Simulation summary

Calculations on tetragonal Li4Cs2BrCl5 (I-42m) with HISS+SOC yield a polycrystalline transverse sound velocity of 1.931 km/s and a Debye temperature from elastic constants of 216.6 K.
Calculations on tetragonal ordered AlP0.8Sb0.2 (I-4m2) with DFT-PBEsol yield a polycrystalline transverse sound velocity of 3.772 km/s and a Debye temperature from elastic constants of 446.5 K.
Calculations on tetragonal AlNi4Co2Ge5 (I4/mmm) with DFT-PBEsol yield a polycrystalline transverse sound velocity of 1.772 km/s and a Debye temperature from elastic constants of 261.0 K.
Calculations on cubic ordered SrBr0.25Cl1.75 (P-43m) with PET-OMAD-S (machine-learned potential) yield a polycrystalline transverse sound velocity of 2.017 km/s and a Debye temperature from elastic constants of 221.7 K.
With DFT-PBEsol, we obtain for monoclinic InCuCdMgSe4 (Cm) a polycrystalline transverse sound velocity of 1.836 km/s and a Debye temperature from elastic constants of 208.8 K.
With PET-OMat-S (machine-learned potential), we obtain for monoclinic HfMgAsP (P2/m) a polycrystalline transverse sound velocity of 2.742 km/s and a Debye temperature from elastic constants of 334.9 K.
With PET-OMat-S (machine-learned potential), we obtain for orthorhombic NbTaMg6N6 (Amm2) a polycrystalline transverse sound velocity of 3.220 km/s and a Debye temperature from elastic constants of 452.6 K.
Calculations on orthorhombic RhWO4 (Cmmm) with DFT-r2SCAN yield a polycrystalline transverse sound velocity of 3.436 km/s and a Debye temperature from elastic constants of 516.5 K.